Calculated properties

crystal & system & functional & remark & impurity segregation energy at the most favourable site with respect to a substitutional lattice site in bulk NiSi2 (negative = exothermic) [eV] \\
\hline
manganese substituting for nickel at the Σ5 (210)[001] symmetric tilt grain boundary in fluorite NiSi2 & one solute atom per 1.30 nm² & RPBE & not checked against measurements & 0.03 \\
Ti substituting for Si at the coincidence interface of Si-terminated NiSi2(111) with O-terminated α-quartz SiO2(0001) & one solute atom per 0.88 nm², matched at 7:4 surface cells, rotated by 19.1°, SiO2 strained by 2.4% and 2.4% & RPBE & not checked against measurements; an idealized interface, with no sites tried inside the SiO2; the partner has distorted & -0.55 \\